When As1 Ge2 P1 (Cm, monoclinic) is calculated with LDA (remark: doubtful: the gap is so narrow that the bands may be inverted), the electron band mass is 0.11 m_0.
We ran r2SCAN+rVV10 on Bi$_{Te}$ in Hf1 S2 Te2 W1 (P$\bar{6}$m2, hexagonal) (1/8 substitution) and found that its density of states within about 0.4 eV of the Fermi energy is 0.362 states/eV per atom.